When LaOBr(001)/Rh(100) is calculated with r²SCAN+rVV10 (remark: this method missed its lab check), the static permittivity of the film's bulk crystal along the normal is 11.1 and the electronic permittivity of the film's bulk crystal along the normal is 4.27.
We ran r²SCAN+rVV10 on R-3c Ga2O3(0001) on Fm-3m Ni(111) (remark: this method missed its lab check) and found that its static permittivity of the film's bulk crystal along the normal is 17.9 and its electronic permittivity of the film's bulk crystal along the normal is 3.95.
When SrF₂(111)/single-layer ZrS₂ is calculated with r²SCAN+rVV10 (remark: this method missed its lab check), the static permittivity of the film's bulk crystal along the normal is 6.49 and the electronic permittivity of the film's bulk crystal along the normal is 2.18.
We ran r²SCAN+rVV10 on rhombohedral LaAlO₃(101̄4) (distorted by relaxation)/RuO₂(100) (remark: this method missed its lab check) and found that its static permittivity of the film's bulk crystal along the normal is 26.4 and its electronic permittivity of the film's bulk crystal along the normal is 4.42.